First-principles data

Formula & Space group & Functional & Computed lowest direct band-gap energy E$_{dir}$ [eV] & expt. \\
\hline
anatase HfO2 & I41/amd & SCAN & 5.269 & HfO2 (phase not stated): smallest direct gap 5.9 eV \\